Simulation summary

## Co4Fe4Ti (space group I4/mmm)
r2SCAN results
theoretical E_g: 0.00 eV